Relaxed structures from a DFT study of As on Ga's site at the Ga core of the Lomer edge dislocation in GaP (F-43m)

They can include metastable forms and reference structures, such as a clean host or a free molecule. Learned potentials proposed many of the starting structures, and made any amorphous part.

The defect in the dipole's cell (AsGa279P280), relaxed in r2SCAN:
560
Lattice="19.1433 -19.3605 -1.9294 19.1434 19.3605 1.9258 0 0 15.4207" pbc="T T T"
P 10.207 -5.151 -0.168
Ga 19.167 -17.298 -0.002
P 17.372 -15.855 -0.001
P 21.186 -15.919 -0.002
Ga 19.662 -11.766 -0.002
Ga 23.495 -11.807 -0.003
Ga 15.907 -11.666 0.001
Ga 12.146 -11.51 0
P 25.492 -10.463 -0.003
P 21.598 -10.385 -0.002
P 10.207 -10.253 0.001
P 14.071 -10.253 0.003
P 17.821 -10.334 -0.001
Ga 8.285 -6.41 -0.017
Ga 12.129 -6.41 -0.017
Ga 15.884 -6.314 -0.006
Ga 19.6 -6.22 -0.002
Ga 23.459 -6.206 -0.002
Ga 27.386 -6.137 -0.003
Ga 31.316 -6.137 -0.003
P 6.454 -5.025 -0.015
P 13.961 -5.025 -0.016
P 17.659 -4.838 -0.003
P 21.473 -4.825 -0.002
P 25.362 -4.772 -0.002
P 33.34 -4.773 -0.003
P 29.351 -4.679 -0.003
Ga 9.004 -1.201 -0.037
Ga 11.411 -1.202 -0.037
Ga 5.321 -0.79 -0.006
Ga 15.093 -0.79 -0.007
Ga 1.465 -0.711 -0.001
Ga 18.95 -0.712 -0.003
Ga 22.838 -0.667 -0.002
Ga 35.864 -0.667 -0.004
Ga 26.778 -0.581 -0.003
Ga 31.923 -0.581 -0.003
P 18.787 -18.645 1.925
Ga 21.397 -14.551 1.925
Ga 17.591 -14.499 1.926
P 23.408 -13.205 1.924
P 19.549 -13.131 1.925
P 15.835 -12.992 1.926
Ga 10.207 -8.963 1.927
Ga 14.059 -8.952 1.926
Ga 17.827 -8.996 1.926
Ga 21.605 -8.995 1.925
Ga 25.487 -9.03 1.925
P 8.289 -7.674 1.927
P 12.125 -7.674 1.926
P 15.946 -7.621 1.926
P 19.692 -7.589 1.925
P 23.535 -7.612 1.925
P 27.415 -7.574 1.925
As 10.207 -3.975 1.927
Ga 6.575 -3.758 1.927
Ga 13.839 -3.758 1.926
Ga 17.452 -3.486 1.926
Ga 21.285 -3.451 1.925
Ga 25.232 -3.371 1.925
Ga 33.47 -3.371 1.924
Ga 29.351 -3.24 1.925
P 8.483 -2.46 1.927
P 11.931 -2.46 1.927
P 4.955 -2.131 1.927
P 15.459 -2.131 1.926
P 19.27 -2.064 1.926
P 23.143 -2.033 1.926
P 35.558 -2.032 1.924
P 27.156 -1.927 1.925
P 31.545 -1.927 1.925
Ga 7.869 1.835 1.927
Ga 12.545 1.834 1.927
Ga 3.887 2.015 1.928
Ga 16.528 2.015 1.926
Ga 20.391 2.062 1.926
Ga 24.163 2.124 1.925
Ga 34.538 2.124 1.924
Ga 27.7 2.564 1.926
Ga 31.001 2.564 1.924
P 10.207 2.984 1.927
P 5.996 3.325 1.927
P 14.418 3.324 1.926
P 18.372 3.441 1.927
P 22.185 3.506 1.926
P 25.757 3.769 1.925
P 32.943 3.769 1.925
P 29.35 4.114 1.925
Ga 8.27 7.416 1.927
Ga 12.145 7.415 1.927
Ga 16.063 7.553 1.927
Ga 19.896 7.595 1.926
Ga 23.651 7.695 1.928
Ga 27.412 7.85 1.927
P 10.207 8.878 1.927
P 14.066 8.897 1.927
P 17.96 8.976 1.926
P 21.737 9.027 1.926
P 25.486 9.108 1.93
Ga 23.674 13.046 1.921
Ga 19.957 13.141 1.926
Ga 16.099 13.154 1.927
P 18.085 14.535 1.926
P 21.898 14.523 1.924
P 14.071 -10.253 3.849
P 7.433 0.498 3.845
P 12.981 0.498 3.845
Ga 19.166 -17.299 3.852
P 17.372 -15.855 3.852
P 21.185 -15.92 3.851
Ga 19.662 -11.766 3.853
Ga 23.495 -11.807 3.851
Ga 15.907 -11.666 3.85
Ga 12.146 -11.51 3.852
P 25.491 -10.463 3.852
P 21.598 -10.385 3.852
P 10.207 -10.253 3.852
P 17.821 -10.334 3.853
Ga 8.284 -6.411 3.871
Ga 12.13 -6.411 3.87
Ga 15.884 -6.315 3.858
Ga 19.601 -6.221 3.853
Ga 23.459 -6.207 3.852
Ga 27.386 -6.137 3.853
Ga 31.316 -6.138 3.852
P 6.453 -5.025 3.869
P 13.961 -5.025 3.869
P 17.659 -4.838 3.855
P 21.473 -4.826 3.853
P 25.362 -4.773 3.853
P 33.34 -4.773 3.852
P 29.351 -4.679 3.853
Ga 9.003 -1.202 3.89
Ga 11.411 -1.202 3.891
Ga 5.321 -0.79 3.86
Ga 15.093 -0.79 3.86
Ga 1.465 -0.712 3.856
Ga 18.949 -0.712 3.854
Ga 22.838 -0.667 3.853
Ga 35.864 -0.667 3.851
Ga 26.778 -0.581 3.852
Ga 31.923 -0.581 3.852
P 3.521 0.666 3.853
P 16.893 0.666 3.852
P 20.771 0.715 3.853
P 24.652 0.797 3.853
P 34.05 0.797 3.852
P 28.232 1.288 3.853
P 30.469 1.288 3.852
Ga 10.207 4.455 3.856
Ga 6.155 4.714 3.853
Ga 14.26 4.714 3.853
Ga 18.161 4.809 3.854
Ga 21.967 4.862 3.853
Ga 25.658 5.089 3.853
Ga 33.043 5.088 3.852
Ga 29.351 5.357 3.852
P 8.249 5.967 3.854
P 12.166 5.967 3.854
P 16.15 6.155 3.853
P 20.009 6.23 3.853
P 23.722 6.369 3.853
P 27.419 6.569 3.852
P 31.282 6.569 3.852
Ga 10.208 10.324 3.854
Ga 14.072 10.33 3.854
Ga 17.953 10.365 3.853
Ga 21.731 10.365 3.853
Ga 25.498 10.409 3.853
P 16.023 11.748 3.854
P 23.611 11.74 3.853
P 12.143 11.786 3.854
P 19.866 11.772 3.853
Ga 18.273 15.91 3.854
Ga 22.106 15.875 3.853
P 20.288 17.296 3.853
P 10.207 -5.152 4.022
P 18.782 -18.643 5.78
Ga 21.397 -14.552 5.779
Ga 17.59 -14.498 5.779
P 23.407 -13.205 5.777
P 19.549 -13.131 5.78
P 15.835 -12.991 5.777
Ga 10.207 -8.972 5.784
Ga 14.071 -8.97 5.782
Ga 17.83 -8.998 5.782
Ga 21.607 -8.996 5.781
Ga 25.487 -9.031 5.78
P 8.276 -7.706 5.788
P 12.138 -7.706 5.787
P 15.949 -7.627 5.785
P 19.694 -7.59 5.781
P 23.536 -7.613 5.78
P 27.415 -7.575 5.78
Ga 6.565 -3.711 5.797
Ga 13.849 -3.712 5.796
Ga 17.476 -3.482 5.784
Ga 21.296 -3.45 5.781
Ga 25.236 -3.372 5.781
Ga 33.466 -3.371 5.779
Ga 29.351 -3.239 5.78
P 8.44 -2.419 5.812
P 11.975 -2.42 5.813
P 4.911 -2.125 5.787
P 15.503 -2.125 5.785
P 19.29 -2.062 5.782
P 23.152 -2.032 5.781
P 35.55 -2.031 5.779
P 27.159 -1.927 5.78
P 31.542 -1.927 5.78
Ga 7.867 1.829 5.781
Ga 12.547 1.829 5.781
Ga 3.886 2.014 5.782
Ga 16.529 2.014 5.78
Ga 20.392 2.062 5.78
Ga 24.163 2.124 5.78
Ga 34.537 2.123 5.779
Ga 27.7 2.564 5.78
Ga 31.001 2.564 5.779
P 10.207 2.982 5.781
P 5.995 3.324 5.776
P 14.419 3.324 5.776
P 18.373 3.44 5.78
P 22.186 3.506 5.78
P 25.757 3.769 5.78
P 32.943 3.769 5.779
P 29.35 4.114 5.779
Ga 8.27 7.415 5.782
Ga 12.145 7.415 5.782
Ga 16.063 7.553 5.78
Ga 19.896 7.595 5.78
Ga 23.651 7.695 5.777
Ga 27.412 7.85 5.778
P 10.207 8.877 5.781
P 14.067 8.897 5.781
P 17.96 8.975 5.78
P 21.737 9.027 5.78
P 25.486 9.108 5.776
Ga 23.674 13.046 5.785
Ga 19.957 13.14 5.781
Ga 16.099 13.154 5.781
P 18.085 14.535 5.781
P 21.898 14.522 5.782
Ga 10.207 -3.841 5.906
Ga 19.164 -17.297 7.708
P 17.37 -15.853 7.707
P 21.182 -15.917 7.708
Ga 19.665 -11.768 7.708
Ga 23.497 -11.811 7.708
Ga 15.912 -11.673 7.707
Ga 12.147 -11.513 7.709
P 25.492 -10.464 7.707
P 21.6 -10.387 7.708
P 10.207 -10.259 7.71
P 14.078 -10.264 7.707
P 17.823 -10.337 7.709
Ga 8.284 -6.419 7.718
Ga 12.13 -6.419 7.717
Ga 15.881 -6.31 7.712
Ga 19.603 -6.221 7.709
Ga 23.461 -6.207 7.708
Ga 27.386 -6.137 7.708
Ga 31.316 -6.138 7.707
P 6.454 -5.025 7.715
P 13.96 -5.025 7.715
P 17.664 -4.84 7.71
P 21.476 -4.826 7.708
P 25.363 -4.773 7.708
P 33.338 -4.773 7.707
P 29.351 -4.679 7.707
Ga 8.995 -1.16 7.728
Ga 11.419 -1.161 7.728
Ga 5.316 -0.783 7.714
Ga 15.098 -0.783 7.713
Ga 1.46 -0.71 7.711
Ga 18.955 -0.71 7.709
Ga 22.841 -0.667 7.708
Ga 35.861 -0.666 7.707
Ga 26.78 -0.581 7.707
Ga 31.921 -0.581 7.707
P 7.417 0.528 7.715
P 12.997 0.528 7.714
P 3.514 0.671 7.711
P 16.9 0.671 7.709
P 20.776 0.717 7.709
P 24.654 0.798 7.708
P 34.048 0.798 7.707
P 28.232 1.289 7.708
P 30.469 1.289 7.707
Ga 10.207 4.455 7.71
Ga 6.154 4.714 7.706
Ga 14.261 4.714 7.705
Ga 18.161 4.808 7.708
Ga 21.967 4.862 7.706
Ga 25.658 5.089 7.706
Ga 33.043 5.089 7.706
Ga 29.351 5.359 7.706
P 8.248 5.967 7.708
P 12.166 5.967 7.708
P 16.15 6.155 7.706
P 20.009 6.23 7.707
P 23.722 6.37 7.704
P 27.419 6.57 7.706
P 31.282 6.57 7.705
Ga 10.207 10.323 7.709
Ga 14.071 10.329 7.709
Ga 17.951 10.364 7.709
Ga 21.728 10.363 7.709
Ga 25.487 10.39 7.708
P 16.022 11.748 7.709
P 23.609 11.734 7.712
P 12.143 11.785 7.709
P 19.864 11.771 7.709
Ga 18.262 15.911 7.71
Ga 22.082 15.879 7.711
P 20.267 17.299 7.709
P 10.207 -5.183 7.755
P 18.782 -18.642 9.636
Ga 21.397 -14.552 9.637
Ga 17.591 -14.5 9.637
P 23.408 -13.205 9.638
P 19.55 -13.132 9.637
P 15.837 -12.993 9.637
Ga 10.207 -8.97 9.637
Ga 14.077 -8.976 9.636
Ga 17.831 -8.998 9.636
Ga 21.608 -8.997 9.636
Ga 25.488 -9.031 9.635
P 8.267 -7.716 9.637
P 12.147 -7.716 9.637
P 15.951 -7.628 9.636
P 19.696 -7.591 9.636
P 23.537 -7.613 9.635
P 27.416 -7.575 9.635
Ga 10.207 -3.87 9.637
Ga 6.571 -3.708 9.637
Ga 13.843 -3.708 9.637
Ga 17.475 -3.48 9.636
Ga 21.297 -3.45 9.636
Ga 25.237 -3.371 9.636
Ga 33.465 -3.371 9.635
Ga 29.351 -3.239 9.635
P 8.45 -2.422 9.637
P 11.965 -2.423 9.637
P 4.912 -2.126 9.637
P 15.502 -2.125 9.636
P 19.291 -2.062 9.636
P 23.152 -2.031 9.636
P 35.549 -2.031 9.634
P 27.16 -1.927 9.635
P 31.542 -1.927 9.635
Ga 7.856 1.851 9.637
Ga 12.558 1.851 9.637
Ga 3.882 2.019 9.638
Ga 16.533 2.019 9.636
Ga 20.394 2.064 9.636
Ga 24.165 2.125 9.635
Ga 34.536 2.124 9.634
Ga 27.7 2.566 9.635
Ga 31.001 2.566 9.634
P 10.207 2.989 9.637
P 5.986 3.337 9.637
P 14.428 3.337 9.637
P 18.376 3.444 9.637
P 22.188 3.508 9.635
P 25.758 3.771 9.635
P 32.943 3.77 9.634
P 29.35 4.115 9.634
Ga 8.27 7.414 9.637
Ga 12.145 7.414 9.637
Ga 16.061 7.549 9.637
Ga 19.893 7.593 9.636
Ga 23.645 7.688 9.634
Ga 27.41 7.847 9.635
P 10.207 8.876 9.637
P 14.066 8.896 9.637
P 17.957 8.973 9.636
P 21.734 9.024 9.636
P 25.479 9.097 9.634
Ga 19.955 13.139 9.637
Ga 23.677 13.05 9.638
Ga 16.097 13.153 9.637
P 18.082 14.534 9.637
P 21.894 14.521 9.637
P 10.207 -5.183 11.519
Ga 8.995 -1.16 11.545
Ga 11.419 -1.161 11.546
Ga 19.166 -17.298 11.564
P 17.372 -15.853 11.565
P 21.185 -15.919 11.565
Ga 19.664 -11.767 11.564
Ga 23.496 -11.807 11.564
Ga 15.912 -11.672 11.565
Ga 12.147 -11.513 11.564
P 25.492 -10.463 11.563
P 21.599 -10.385 11.564
P 10.207 -10.259 11.564
P 14.078 -10.264 11.566
P 17.823 -10.336 11.564
Ga 8.284 -6.419 11.556
Ga 12.13 -6.419 11.556
Ga 15.881 -6.31 11.561
Ga 19.603 -6.221 11.563
Ga 23.461 -6.207 11.563
Ga 27.386 -6.137 11.563
Ga 31.316 -6.137 11.562
P 6.454 -5.025 11.559
P 13.96 -5.025 11.558
P 17.664 -4.84 11.562
P 21.476 -4.826 11.563
P 25.363 -4.773 11.563
P 33.338 -4.773 11.562
P 29.351 -4.678 11.563
Ga 5.316 -0.783 11.561
Ga 15.098 -0.783 11.56
Ga 1.46 -0.709 11.565
Ga 18.955 -0.71 11.563
Ga 22.841 -0.666 11.564
Ga 35.86 -0.666 11.562
Ga 26.78 -0.58 11.563
Ga 31.921 -0.58 11.563
P 7.417 0.528 11.56
P 12.997 0.528 11.559
P 3.514 0.671 11.565
P 16.9 0.671 11.563
P 20.776 0.718 11.564
P 24.654 0.799 11.563
P 34.048 0.799 11.562
P 28.232 1.29 11.563
P 30.469 1.29 11.562
Ga 10.207 4.455 11.565
Ga 6.154 4.714 11.569
Ga 14.261 4.714 11.568
Ga 18.161 4.808 11.565
Ga 21.966 4.861 11.564
Ga 25.657 5.088 11.563
Ga 33.044 5.088 11.563
Ga 29.351 5.358 11.563
P 8.248 5.967 11.566
P 12.166 5.967 11.566
P 16.15 6.155 11.567
P 20.008 6.229 11.564
P 23.721 6.368 11.564
P 27.418 6.568 11.563
P 31.283 6.568 11.563
Ga 10.207 10.323 11.564
Ga 14.07 10.329 11.565
Ga 17.95 10.363 11.564
Ga 21.726 10.363 11.563
Ga 25.481 10.384 11.563
P 16.021 11.748 11.564
P 23.607 11.733 11.563
P 12.143 11.785 11.564
P 19.862 11.77 11.564
Ga 18.261 15.911 11.564
Ga 22.082 15.88 11.563
P 20.266 17.299 11.564
Ga 10.207 -3.841 13.368
P 18.787 -18.645 13.492
Ga 21.397 -14.551 13.491
Ga 17.591 -14.498 13.493
P 23.408 -13.205 13.492
P 19.549 -13.131 13.492
P 15.835 -12.991 13.495
Ga 10.207 -8.972 13.49
Ga 14.071 -8.97 13.491
Ga 17.83 -8.997 13.491
Ga 21.606 -8.995 13.491
Ga 25.487 -9.03 13.491
P 8.276 -7.705 13.487
P 12.138 -7.705 13.486
P 15.949 -7.626 13.488
P 19.693 -7.589 13.491
P 23.536 -7.612 13.491
P 27.415 -7.574 13.491
Ga 6.565 -3.711 13.477
Ga 13.849 -3.711 13.477
Ga 17.476 -3.481 13.488
Ga 21.296 -3.45 13.49
Ga 25.236 -3.371 13.491
Ga 33.466 -3.371 13.489
Ga 29.351 -3.239 13.49
P 8.44 -2.419 13.461
P 11.975 -2.42 13.462
P 4.911 -2.125 13.489
P 15.503 -2.125 13.488
P 19.29 -2.061 13.49
P 23.152 -2.031 13.491
P 35.55 -2.031 13.489
P 27.159 -1.927 13.49
P 31.542 -1.927 13.49
Ga 7.867 1.83 13.493
Ga 12.547 1.83 13.493
Ga 3.886 2.015 13.494
Ga 16.529 2.015 13.492
Ga 20.392 2.062 13.492
Ga 24.163 2.124 13.491
Ga 34.537 2.124 13.49
Ga 27.7 2.565 13.492
Ga 31.001 2.565 13.49
P 10.207 2.982 13.493
P 5.995 3.324 13.498
P 14.419 3.324 13.498
P 18.373 3.441 13.494
P 22.186 3.507 13.493
P 25.757 3.77 13.492
P 32.944 3.77 13.491
P 29.35 4.115 13.491
Ga 8.27 7.415 13.493
Ga 12.145 7.415 13.492
Ga 16.062 7.553 13.493
Ga 19.894 7.594 13.492
Ga 23.646 7.688 13.492
Ga 27.41 7.847 13.491
P 10.207 8.877 13.493
P 14.066 8.897 13.493
P 17.959 8.975 13.492
P 21.735 9.025 13.491
P 25.48 9.097 13.492
Ga 19.955 13.14 13.491
Ga 23.677 13.051 13.488
Ga 16.097 13.154 13.492
P 18.082 14.534 13.491
P 21.894 14.521 13.49
P 7.433 0.498 15.429
P 12.981 0.498 15.429
P 3.521 0.666 15.422
P 16.893 0.666 15.421
P 20.772 0.715 15.42
P 24.652 0.797 15.419
P 34.05 0.798 15.418
P 28.232 1.289 15.419
P 30.469 1.289 15.417
Ga 10.207 4.455 15.418
Ga 6.155 4.714 15.421
Ga 14.26 4.714 15.421
Ga 18.161 4.809 15.42
Ga 21.967 4.863 15.421
Ga 25.658 5.089 15.419
Ga 33.043 5.089 15.419
Ga 29.351 5.359 15.419
P 8.249 5.967 15.42
P 12.166 5.967 15.42
P 16.15 6.155 15.421
P 20.008 6.23 15.42
P 23.722 6.37 15.422
P 27.419 6.57 15.42
P 31.282 6.57 15.419
Ga 10.208 10.324 15.42
Ga 14.071 10.33 15.42
Ga 17.952 10.365 15.42
Ga 21.728 10.364 15.418
Ga 25.487 10.391 15.418
P 16.022 11.749 15.42
P 23.609 11.735 15.415
P 12.143 11.786 15.42
P 19.864 11.772 15.419
Ga 18.262 15.911 15.418
Ga 22.082 15.879 15.416
P 20.267 17.3 15.418
